r2SCAN gives the Sn_Si–F_i pair in low quartz (SiO2) (charge -1) an average Bader charge of 2 O atoms 3.1 Å from the defect center of -1.62 e, a Bader charge of one O atom 3.2 Å from the defect center of -1.61 e, a Bader charge of one Si atom 3.3 Å from the defect center of 3.24 e, a Bader charge of one O atom 3.4 Å from the defect center of -1.61 e, a Bader charge of one O atom 3.7 Å from the defect center of -1.61 e and a Bader charge of one Si atom 4.1 Å from the defect center of 3.22 e.